Calculated properties

When the gas-phase reaction e + ZrCl3(OAc) → ZrCl3 + OAc⁺ + 2e with rearrangement of the cation is calculated with CCSD(T)//ωB97X-D3(BJ) (remark: not checked against measurements), the thermochemical threshold at 0 K is 13.09 eV.

We ran r2SCAN on r2SCAN+rVV10 geometries on an O atom (in C3H9O4Si; bonded to O and Si; accepting an H bond from O) of the adsorbed product of the step O-SiHMe(OEt)* + O3 → O-SiMe(OEt)(OOOH)* (earlier: SiHMe(OEt)2 binds at O-H and loses OEt as EtOH) on α-cristobalite SiO2(101) surface with 4.9 single silanol groups per nm² (coverage 0.61 per nm²) (remark: the product may have lower forms) and found that its ground-state Bader charge of O is -0.88 e.